First-principles data

Cu2 O7 S2 (C2/c)
functional: r²SCAN
electron density of states mass: 0.76 m_e
effective density of conduction states at 300 K: 1.7e+19 per cm³
distance to the next conduction band: 1.30 eV
hole mass: 6.9 m_e
hole density of states mass: 7.2 m_e
effective density of valence states at 300 K: 4.8e+20 per cm³

K8Bi2Te (Immm)
functional: r2SCAN+rVV10
electron density of states mass: 0.16 m_e
effective density of conduction states at 300 K: 1.6e+18 per cm³
distance to the next conduction band: 1.18 eV
hole mass: 2.3 m_e
hole density of states mass: 3.9 m_e
effective density of valence states at 300 K: 1.9e+20 per cm³

Ba5 Fe4 S11 (Pmn2<sub>1</sub>)
functional: r2SCAN+rVV10
electron density of states mass: 7.1 m_e
effective density of conduction states at 300 K: 4.7e+20 per cm³
distance to the next conduction band of its spin: 0.00 eV
hole mass: 2.0 m_e
hole density of states mass: 2.1 m_e
effective density of valence states at 300 K: 7.5e+19 per cm³

As2 Fe2 N1 Sr2 (C2/m)
functional: r²SCAN
electron density of states mass: 1.8 m_e
effective density of conduction states at 300 K: 5.9e+19 per cm³
distance to the next conduction band of its spin: 0.24 eV
hole mass: 1.7 m_e
hole density of states mass: 4.4 m_e
effective density of valence states at 300 K: 2.3e+20 per cm³

Cl6 K1 Na2 Sc1 (R3)
functional: r2SCAN+rVV10
electron density of states mass: 31 m_e
effective density of conduction states at 300 K: 4.3e+21 per cm³
distance to the next conduction band: 0.01 eV
hole mass: 21 m_e
hole density of states mass: 28 m_e
effective density of valence states at 300 K: 3.7e+21 per cm³

Ag1 In1 La2 Se5 (Cmc2<sub>1</sub>)
functional: r2SCAN+rVV10
electron density of states mass: 0.34 m_e
effective density of conduction states at 300 K: 5e+18 per cm³
distance to the next conduction band: 0.34 eV
hole mass: 1.2 m_e
hole density of states mass: 2.2 m_e
effective density of valence states at 300 K: 8.4e+19 per cm³

Li1 O6 Ru1 Sc2 (P2<sub>1</sub>/c)
functional: r²SCAN
electron density of states mass: 7.6 m_e
effective density of conduction states at 300 K: 5.3e+20 per cm³
distance to the next conduction band of its spin: 0.05 eV
hole mass: 3.5 m_e
hole density of states mass: 4.2 m_e
effective density of valence states at 300 K: 2.2e+20 per cm³

Mo2O3(PO4)2 (P21/m)
functional: r²SCAN
electron density of states mass: 10 m_e
effective density of conduction states at 300 K: 7.9e+20 per cm³
distance to the next conduction band: 0.16 eV
hole mass: 3.6 m_e
hole density of states mass: 6.1 m_e
effective density of valence states at 300 K: 3.8e+20 per cm³